DFT results

With DFT-r2SCAN, we obtain for Ca2Ir3As4 [P4mm, No. 99] (-0.75% uniaxial deformation along [001]) a cell length a of 4.163 Å, a lattice parameter c of 9.878 Å, a ρ of 9.279 g/cm3, an average distance from each atom to its closest neighbor of 2.591 Å, a minimum first-shell coordination distance d_min of As of 2.378 Å and a d_max from As to its first coordination shell of 2.527 Å.
With DFT-PBEsol, we obtain for Ba2BiNbO6 [P-1, No. 2] a cell length a of 5.994 Å, a length of lattice vector b of 5.995 Å, a lattice parameter c of 6.044 Å, a ρ of 7.212 g/cm3 and an average distance from each atom to its closest neighbor of 2.159 Å.
Calculations on MoCo3Pt2Ni2 [P-4m2, No. 115] (at 4 GPa) with DFT-PBEsol yield a cell length a of 3.653 Å, a lattice parameter c of 7.185 Å, a ρ of 13.51 g/cm3, an average distance from each atom to its closest neighbor of 2.546 Å and an average distance from the Mo site to its 12 nearest neighbors of 2.588 Å.
Calculations on MnFeCo3Ni3 [P4mm, No. 99] (+1.2% equibiaxial strain in (001)) with DFT-PBEsol yield a cell length a of 3.527 Å, a lattice parameter c of 6.866 Å, a ρ of 9.014 g/cm3, an average distance from each atom to its closest neighbor of 2.445 Å, a minimum first-shell coordination distance d_min of Mn of 2.464 Å and a d_max from Mn to its first coordination shell of 2.494 Å.
Calculations on PtCo4Ni3 [Pmm2, No. 25] (-2% equibiaxial strain in (010)) with DFT-PBEsol yield a cell length a of 2.474 Å, a length of lattice vector b of 3.588 Å, a lattice parameter c of 9.826 Å, a ρ of 11.55 g/cm3, an average distance from each atom to its closest neighbor of 2.377 Å and a minimum first-shell coordination distance d_min of Pt of 2.474 Å.
With DFT-r2SCAN, we obtain for Sn2GeSi [P-6m2, No. 187] a cell length a of 4.279 Å, a lattice parameter c of 14.09 Å, a ρ of 5.027 g/cm3 and an average distance from each atom to its closest neighbor of 2.566 Å.
Calculations on Cs4Tl4Te4SeS [P-1, No. 2] with DFT-r2SCAN yield a cell length a of 8.311 Å, a length of lattice vector b of 8.651 Å, a lattice parameter c of 9.802 Å, a ρ of 5.400 g/cm3, an average distance from each atom to its closest neighbor of 3.042 Å and a minimum first-shell coordination distance d_min of S of 2.644 Å.
With DFT-r2SCAN, we obtain for Sc2InGaO6 [R-3, No. 148] (ordered R-3 structure with 67% unlike-atom pairs) a cell length a of 5.295 Å, a lattice parameter c of 14.99 Å, a ρ of 5.068 g/cm3 and an average distance from each atom to its closest neighbor of 2.036 Å.